Computed values

We ran DFT-HSE06 on bromine incorporated on the oxygen sublattice in baddeleyite-type HfO2 (charge 0, spin 1/2, on the O site with 3 Hf at a mean 2.08 Å, about C1 symmetry, nucleus: Hf with 7 O at 2.04 to 2.23 Å, 3.24 Å from the atom with the most spin) (remark: hardly checked against measurements for such a metal; the orbital term is left out, and may be large; the isotropic part lacks core polarization) and found that its hafnium-177 hyperfine interaction tensor eigenvalue closest to zero is 6.38 MHz, its hafnium-177 hyperfine interaction tensor eigenvalue with the middle absolute value is 7.31 MHz and its hafnium-177 hyperfine interaction tensor eigenvalue farthest from zero is 8.11 MHz.
When carbon incorporated on the oxygen sublattice adjacent to carbon incorporated on the oxygen sublattice in HfZrO4 (space group Pc, no. 7) (polar orthorhombic phase, Hf and Zr in alternate (001) planes, charge -1, spin 1/2, on the O site with 2 Hf and 2 Zr at a mean 2.19 Å and the O site with 2 Hf and 2 Zr at a mean 2.19 Å, about C1 symmetry, nucleus: Hf with 6 O at 2.05 to 2.26 Å and 1 C at 2.33 Å, 3.57 Å from the atom with the most spin) is calculated with DFT-HSE06 (remark: hardly checked against measurements for such a metal; this charge is never the stable one; the orbital term is left out, and may be large; the isotropic part lacks core polarization), the hafnium-177 hyperfine interaction tensor eigenvalue closest to zero is 65.1 MHz, the hafnium-177 hyperfine interaction tensor eigenvalue with the middle absolute value is 67.8 MHz and the hafnium-177 hyperfine interaction tensor eigenvalue farthest from zero is 78.3 MHz.